According to transition-state theory on r²SCAN+rVV10, dimethylbis(methylcyclopentadienyl)hafnium adsorbed on a full inhibitor layer of (dimethylamino)trimethylsilane (bound by SiMe3(NMe2) + H* → SiC3H9* + C2H7N; 2.8 per nm²) on amorphous SiO₂ with 4.1 OH/nm² (1.45 nm² cell, gas at 10 Pa) (remark: not checked against measurements; one patch of a glass that a learned potential made; the slab has a lower form; with estimated vibrations) has a log10 θ_eq of the intact molecule at 250 °C, neglecting reactions of -9.3.

According to transition-state theory on r²SCAN+rVV10, (2,4-dimethylpentadienyl)(ethylcyclopentadienyl)ruthenium adsorbed on Si(100)-(2×1):H with one H per dimer atom (1.18 nm² cell, gas at 10 Pa) (remark: not checked against measurements; crowded by its periodic images) has a log10 θ_eq of the intact molecule at 250 °C, neglecting reactions of -8.6.

At the transition-state theory on optB88-vdW//r²SCAN+rVV10 level, HfCl4 adsorbed on a full inhibitor layer of butanethiol (bound by BuSH + OH* → C4H9S* + H2O; 3.1 per nm²) on amorphous Ta₂O₅ with 4.7 OH/nm² (1.27 nm² cell, gas at 10 Pa) (remark: not checked against measurements; one patch of a glass that a learned potential made; the slab has a lower form; with estimated vibrations) shows a log10 θ_eq of the intact molecule at 250 °C, neglecting reactions of -0.2.

According to transition-state theory on ωB97M-V//r²SCAN+rVV10, GaCl3 adsorbed on a full inhibitor layer of (dimethylamino)trimethylsilane (bound by SiMe3(NMe2) + H* → SiC3H9* + C2H7N; 2.7 per nm²), less one molecule per cell, on amorphous Al2O3 with 7.2 OH per nm² (1.11 nm² cell, gas at 10 Pa) (remark: not checked against measurements; one patch of a glass that a learned potential made; the slab has a lower form; with estimated vibrations) has a log10 θ_eq of the intact molecule at 250 °C, neglecting reactions of 0.0.

At the transition-state theory on optB88-vdW//r²SCAN+rVV10 level, tetrakis(dimethylamido)hafnium adsorbed on a full inhibitor layer of aniline (bound by aniline + OH* → C6H6N* + H2O; 2.7 per nm²) on amorphous TiO2 with 4.1 OH per nm² (1.46 nm² cell, gas at 10 Pa) (remark: not checked against measurements; one patch of a glass that a learned potential made; with estimated vibrations) shows a log10 θ_eq of the intact molecule at 250 °C, neglecting reactions of 0.0.

According to transition-state theory on r²SCAN+rVV10, methoxo(methyl)bis(methylcyclopentadienyl)hafnium adsorbed on a full inhibitor layer of trimethoxy(propyl)silane (bound by Si(nPr)(OMe)3 → SiC6H15O3* + ½ H2; 1.9 per nm²), less one molecule per cell, on bare (0001) face of ruthenium (1.57 nm² cell, gas at 10 Pa) (remark: not checked against measurements; with estimated vibrations) has a log10 θ_eq of the intact molecule at 250 °C, neglecting reactions of -0.1.

According to transition-state theory on r²SCAN+rVV10, tetrakis(dimethylamido)hafnium adsorbed on a full inhibitor layer of 3-hexyne (bound by hexyne + H* → C6H11*; 2.8 per nm²), less one molecule per cell, on Cu₂O(100) surface bearing 5.6 bridging OH groups per nm², representing the native oxide of copper (1.43 nm² cell, gas at 10 Pa) (remark: not checked against measurements; with estimated vibrations) has a log10 θ_eq of the intact molecule at 250 °C, neglecting reactions of -7.9.

At the transition-state theory on r²SCAN+rVV10 level, (cyclopentadienyl)tris(dimethylamido)hafnium adsorbed on bare (111) face of copper (0.88 nm² cell, gas at 10 Pa) (remark: crowded by its periodic images) shows a log10 θ_eq of the intact molecule at 250 °C, neglecting reactions of -4.8.

At the transition-state theory on r²SCAN+rVV10 level, tetrakis(ethylmethylamido)hafnium adsorbed on a full inhibitor layer of acetic acid (bound by AcOH → C2H3O2* + ½ H2; 7.4 per nm²) on bare (110) face of tungsten (1.48 nm² cell, gas at 10 Pa) (remark: not checked against measurements; with estimated vibrations) shows a log10 θ_eq of the intact molecule at 250 °C, neglecting reactions of -10.9.

According to transition-state theory on optB88-vdW//r²SCAN+rVV10, thiophene adsorbed on bare (110) face of molybdenum (1.12 nm² cell, gas at 10 Pa) (remark: not checked against measurements) has a log10 θ_eq of the intact molecule at 250 °C, neglecting reactions of 0.0.

According to transition-state theory on rev-vdW-DF2//r²SCAN+rVV10, butanal adsorbed on bare Pt(111) (1.07 nm² cell, gas at 10 Pa) (remark: this method missed its lab check on desorption; its electronic state is in doubt) has a log10 θ_eq of the intact molecule at 250 °C, neglecting reactions of -8.2.

According to transition-state theory on r²SCAN+rVV10, bis(ethylcyclopentadienyl)ruthenium adsorbed on a full inhibitor layer of acetic acid (bound by AcOH + OH* → C2H3O2* + H2O; 3.4 per nm²) on W native oxide, modeled as a-WO₃ with 4.1 OH/nm² (1.46 nm² cell, gas at 10 Pa) (remark: not checked against measurements; may be too low, as electrons probably enter the slab's coarsely sampled conduction band; one patch of a glass that a learned potential made; with estimated vibrations) has a log10 θ_eq of the intact molecule at 250 °C, neglecting reactions of -6.6.